the ScHfTaO₆(100) surface (space group P4₂nm, tetragonal) (7.2 Å film) was studied in LDA, where its computed band gap Eg equals 3.28 eV.
Within PBEsol, Fe₃Ge₂ (space group R-3m, rhombohedral) (remark: without LO-TO splitting) is found to have a highest phonon wavenumber at q = 0 (without LO–TO splitting) of 343 cm-1.
Gold at the nickel position (site 3 of 4) in Co₃PdNi₄ (space group R3m, rhombohedral) (25% Au) was studied in r²SCAN, where its average DOS within approximately ±0.4 eV of the Fermi level equals 1.012 states/eV per atom, its spin polarization near EF equals -71.59 %, its M_tot per cell equals 8.147 μ_B and its largest local magnetic moment (spin contribution) equals 2.087 μ_B.
the Ti₂NiAl₃(10-10) surface (space group P6₃/mmc, hexagonal) (4.4 Å film) was studied in LDA, where its magnetic moment equals 0.22 μ_B/atom.